Task: estimate the DFT-PBEsol result for spinel Sn$_3$N$_4$ (Fd$\bar{3}$m, no. 227).
Answer: formation energy 0.08 eV per atom

Task: estimate the TPSS result for NaCl-type ZnS.
Answer: theoretical band gap 0.00 eV
Experiment gives ZnS (phase not stated) a band gap of 3.6 eV (bulk).

Q: What does DFT-r2SCAN give for Sn$_2$HfGeSi$_2$N$_8$ (Pm, no. 6) (-1.6% (001) biaxial strain)?
A: The theoretical smallest direct gap is 2.038 eV.

Task: estimate the PBE+D3(BJ) result for ordered Mg$_{0.5}$Zn$_{0.5}$O (Pmn2$_1$, no. 31).
Answer: volume 12.2 Å³ per atom

Task: estimate the DFT-PBE result for a two-dimensional structure of SnSSe.
Answer: mean in-plane Young's modulus of the sheet 60.24 N/m

Q: What does DFT-PBEsol give for Sc2GaAlO6 (R3) (on the lattice of In2GaAlO6)?
A: The bulk modulus is 161 GPa.

Q: What does DFT-PBE give for CsYHf$_2$O$_6$ (P4/mmm, no. 123)?
A: The lattice constant a is 4.135 Å, the lattice constant c is 8.265 Å, the density is 7.928 g/cm³ and the mean distance to the nearest neighbour is 2.215 Å.

Q: What does DFT (LDA) give for a two-dimensional structure of MgY$_2$H$_8$?
A: The lowest optical phonon at the zone centre (negative if imaginary) is -347.7 cm⁻¹.

Q: What does WC give for MnZn (Pm$\bar{3}$m, no. 221)?
A: The density of states within about 0.2 eV of the Fermi level is 0.500 states/eV per atom, the mean Fermi velocity is 2.876 10⁵ m/s, the spin polarisation near the Fermi level is -41.72 % and the largest spin moment on one atom is 2.882 μB.
When Mn0.50Zn0.50 (alloy, β1, CsCl type, Pm-3m) is measured, the ordered moment is 3.4 μB (for Mn, canted, total Mn moment, neutron diffraction).

Task: estimate the DFT-HSE06 result for CuMnO$_2$ (P$\bar{1}$, no. 2) (at a pressure of 5 GPa).
Answer: theoretical band gap 2.09 eV

Q: What does DFT-HSE06 give for TiO$_2$ (P4$_2$/nmc, no. 137)?
A: The theoretical band gap is 3.98 eV.
In experiments on TiO2 (phase not stated), the band gap is 3.0 eV (298 K).

Q: What does GW (G₀W₀@PBE) give for K2Mg2SbBi (P4mm)?
A: The theoretical smallest direct gap is 1.117 eV.